HSE06 gives Ba4 I5 Sb1 [C2/m, No. 12] an electron effective mass m* of 0.49 mₑ.
HSE06 gives C1 Ge1 Si1 [P3m1, No. 156] (-3% strain along the [0001] axis, no transverse cell relaxation) a mean density of states in a window of roughly ±0.2 eV centred on EF of 0.136 states/eV per atom, a strain-induced change in total energy of 14.34 meV/atom and a uniaxial stress (+ tensile, − compressive) of -11.15 GPa.
r2SCAN predicts that the Zr-Pt-Li-Zn compound Zr3Pt2LiZn3 [P-62m, No. 189] has a volume per atom of 17 Å^3/atom.
TASK predicts that Hf2ZrS4Se2 [P3m1] has a mh* (harmonic average over directions) of 0.372 mₑ.
r2SCAN gives indium aluminum tungsten oxide (InAlWO6) [P-31c, No. 163] ((0001) biaxial strain, ε∥ = +3%, ε⊥ = 0) a mean nearest-neighbour distance of 1.969 Å, a smallest first-neighbour distance of aluminum of 1.939 Å and a d_max from Al to its first coordination shell of 1.939 Å.
r2SCAN predicts that In4NAs2Sb [I-4] has a volume per atom of 26 Å^3/atom.
TM gives the W-Fe compound WFe4 [I4/mmm, No. 139] a net magnetization of 1.7 Bohr magnetons per atom.
MS1 gives ordered Na0.5K0.5In0.5Ga0.5F3 [F-43m, No. 216] an electron effective mass m* of 0.73 mₑ.
vdW-DF2 predicts that Ti3Os [Immm] has a formation enthalpy of -0.4 eV/atom.
HSE06 gives VWRhPt [Pmmm] a lowest zone-centre optic mode frequency (negative when imaginary) of 114.5 cm^-1.
PBEsol gives the Ca-Pt-Au compound Ca3Pt2Au [P4/mmm, No. 123] a lowest zone-centre optic mode frequency (negative when imaginary) of 55.00 cm^-1.
EAM (force field) predicts that the Pt-Cu-Al compound Pt3CuAl2 [P3m1, No. 156] ((0001) in-plane biaxial strain of +1.2%) (remark: doubtful: it relaxed to a cell whose proportions differ from the given one's by over 8%) has a strain-induced change in total energy of 3.844 meV/atom and a direction-averaged in-plane stress σip (positive for tension) of 3.470 GPa.
Stillinger-Weber (force field) gives ordered Cd0.75Hg0.25S0.75Te0.25 [Pmm2, No. 25] a K0 of 56 GPa.
HSE06 predicts that the Ta-Mo-Co compound Ta3Mo2Co [P4/mmm, No. 123] has a volume per atom of 16 Å^3/atom.
HSE06 gives the Nb-Pt compound Nb5Pt [Cmmm, No. 65] a mean density of states in a window of roughly ±0.2 eV centred on EF of 0.625 states/eV per atom, a shear modulus (VRH average) of 70.16 GPa, an E_Hill of 189.2 GPa, a Poisson's ratio (Hill) of 0.348, a longitudinal wave velocity of the polycrystalline aggregate of 5.325 km/s and a S-wave velocity of the polycrystalline material of 2.571 km/s.
HSE06 gives magnesium cadmium phosphide (Mg2CdP2) [P3m1, No. 156] (lattice parameters set to Mg2ZnP2 values) a calculated Eg^dir of 2.158 eV.
r2SCAN predicts that hexagonal LiO [P63/mmc] (-0.8% biaxial strain in the (0001) plane) has an out-of-plane strain normal to (0001) of 0.137 %.
vdW-DF-cx gives Cu3BiS2Te2 [Cmm2] a mean density of states in a window of roughly ±0.2 eV centred on EF of 0.423 states/eV per atom.
MACE-MPA-0 (machine-learned potential) predicts that LiK3S2 [P-4m2] (remark: without LO-TO splitting) has a maximum zone-center phonon frequency (no LO-TO splitting) of 222 cm^-1.
SevenNet-l3i5+D3(BJ) (machine-learned potential) gives F1 Ir1 S1 [P3m1, No. 156] (remark: without LO-TO splitting) a maximum zone-center phonon frequency (no LO-TO splitting) of 429 cm^-1.
r2SCAN predicts that S1 Sb1 Zr2 [R3m, No. 160] has an electron-phonon resistivity at 300 K of 38 μΩ cm.
PET-MAD-S 1.6 (machine-learned potential) predicts that Al2 As2 In1 P1 [I-4m2, No. 119] has a K0 of 67 GPa.
AM05 gives ordered Cd0.2Hg0.8Te [I-4m2, No. 119] (remark: doubtful: it includes the strain energy of another functional's geometry) a formation enthalpy of -0.2 eV/atom.
PET-OMAD-S (machine-learned potential) gives C1 Mo2 [P-3m1, No. 164] ((10-10) in-plane biaxial strain of +0.75%) (remark: without LO-TO splitting) a maximum zone-center phonon frequency (no LO-TO splitting) of 638 cm^-1.
HSE06 predicts that ordered CdSe0.5Te0.5 [P4/nmm, No. 129] has a calculated E_gap of 0.0 eV.
optB88-vdW gives Ga2 Na2 O2 S1 Se1 [Pm, No. 6] ((001) in-plane biaxial strain of +1%) a calculated E_gap of 2.3 eV.
HSE06 predicts that strontium ruthenium aluminum oxide (Sr2RuAlO6) [Fm-3m, No. 225] ((001) in-plane biaxial strain of +0.5%) (remark: not the ground state) has a calculated E_gap of 1.8 eV.
r2SCAN predicts that L12 CoPt3 ((001) in-plane biaxial strain of -3%) has a mean density of states in a window of roughly ±0.2 eV centred on EF of 0.798 states/eV per atom, a mean Fermi speed of 4.171 10⁵ m/s, a spin polarisation in the vicinity of the Fermi level of -11.46 %, a largest atomic spin magnetic moment of 2.251 μB, a strain-induced change in total energy of 30.09 meV/atom and a direction-averaged in-plane stress σip (positive for tension) of -11.60 GPa. Experimentally, unstrained CoPt3 (Cu3Au type, Pm-3m) has an ordered moment of 1.64 μB (for Co, atomically ordered).
PBEsol gives niobium indium carbide [R3m, No. 160] a ρ0λ within the basal plane of 11.71 10⁻¹⁶ Ω m² and a c-axis resistivity–mean free path product of 40.11 10⁻¹⁶ Ω m².
WC gives lithium iridium antimonide (Li2IrSb) [F-43m, No. 216] a K0 of 104 GPa.
PBEsol predicts that ordered Ba0.5Sr0.5PdGaSn2 [Amm2, No. 38] has a formation enthalpy of -0.7 eV/atom.
r2SCAN predicts that ordered Ga0.4Al0.6P0.2As0.8 [R3m, No. 160] has an electron effective mass m* of 0.35 mₑ.